## decomposition of the WBr adsorbate to W and Br adatoms on tungsten (110)
rev-vdW-DF2 results
W-Br distance in the transition state (breaking bond): 2.94 Å
magnitude of the transition state's imaginary frequency (rigid slab): 60 cm-1
net Bader charge on the adsorbate in the transition state: -0.53 e
zero-point correction to the forward barrier: -0.01 eV